Simulation summary

We ran DFT (LDA) on the (110) surface of Ca2AuGa (P4/mmm) (5.0 Å film) and found that its work function φ is 2.32 eV.

We ran OFR2 on a neutral Si antisite on the Pd site in monoclinic Hf3Pd4Ge2Si2 (C2/m) (33-atom simulation cell) and found that its density of states N(E) averaged over approximately EF ± 0.4 eV is 0.390 states/eV per atom.

We ran DFT-HSE06 on a neutral Ge vacancy (site 1 of 2) in SnGe3Se8 (C2) (36-atom cell) and found that its theoretical max. energy gap near EF is 1.520 eV and its theoretical HOMO-LUMO energy gap ΔEHL is 1.520 eV.

We ran DFT-r2SCAN on CaPbSn2S4 (Imma) and found that its volumetric mass density is 5.090 g cm⁻³, its nearest-neighbor distance averaged over all atoms is 2.903 angstrom, its unit cell dimension a is 8.254 angstrom, its unit-cell parameter b is 8.287 angstrom, its lattice constant c is 11.70 angstrom and its mean separation ⟨d⟩ between sulfur and its 6 closest neighbors is 2.924 angstrom.

When monoclinic CaMg5Ga2 (C2/m) is calculated with HSE03, the cell volume per atom is 23.3 Å^3/atom.

We ran DFT (LDA) on Ga substituting for Al in γ-TiAl (P4/mmm) (1 in 16) (remark: doubtful: it includes the strain energy of another functional's geometry) and found that its substitution energy E_sub is -0.23 eV.

When a neutral Cu vacancy (next to 8 Cu and 2 Zn) in triclinic YCu11Zn (P-1) (26-atom simulation cell) is calculated with r²SCAN+SOC, the density of states N(E) averaged over approximately EF ± 0.4 eV is 0.364 states/eV per atom.

We ran MACE-MPA-0 (machine-learned potential) on tetragonal LaSc5Zn4 (P4/mmm) and found that its polycrystalline shear modulus in the Voigt-Reuss-Hill approximation is 32.72 GPa, its E_VRH is 79.59 GPa, its c11 is 75.83 GPa, its c12 is 35.55 GPa, its c13 is 33.65 GPa and its c33 is 64.84 GPa.

When Mn2Fe3 (C2/m) is calculated with MEAM (force field), the frequency of the lowest Γ-point optical mode (negative values denote imaginary frequencies) is 114.3 cm⁻¹.

We ran DFT-r2SCAN on a Co-on-Pd substitution in tetragonal RuPt6Pd (P4/mmm) (sublattice concentration 1/4) (remark: doubtful) and found that its cell spin magnetic moment is 2.995 Bohr magnetons.

When a Te-on-Br substitution in rhombohedral Ca4N2BrI (R-3m) (sublattice concentration 1/4) is calculated with DFT-PBEsol (remark: doubtful: the moment doesn't fit the electron count, so bands are partly filled on this k-mesh), the cell spin magnetic moment is 0.555 Bohr magnetons and the maximum local spin moment is 0.131 Bohr magnetons.

When a neutral W vacancy in tetragonal Be12W (I4/mmm) (52-atom simulation cell) is calculated with DFT-r2SCAN, the mean radial displacement of the defect's first coordination shell (positive outward) is 0.031 angstrom and the maximum change in position of a host atom is 0.065 angstrom.

We ran DFT-r2SCAN on a (010)-oriented surface of monoclinic ScAlO3 (scandium orthoaluminate) (P21/m) (t_film = 9.7 Å) and found that its valence band maximum below the vacuum level is 5.65 eV.

When a neutral Hf antisite on the Zr site (site 2 of 3) in tetragonal HfZr3NbN5 (I4mm) (50-atom supercell, referenced to the pure elements) is calculated with SevenNet-l3i5 (machine-learned potential), the E_f is -0.25 eV.

When an Au-on-Pt substitution in tetragonal Zr4PtCu (P4/mmm) (sublattice concentration 1/4) is calculated with DFT-r2SCAN, the substitution energy E_sub is 1.05 eV.

When a (010)-oriented surface of monoclinic KMnF4 (potassium tetrafluoromanganate(III)) (P21/c) (t_film = 3.8 Å) is calculated with DFT-HSE06, the net magnetic moment μ is 0.67 Bohr magnetons per atom.